Simulation summary

AuAgLa (Imm2) by r²SCAN => volume 24 Å³ per atom
PtRh2Te4 (R-3m) by r2SCAN+rVV10 => net magnetization 0.0 Bohr magnetons per atom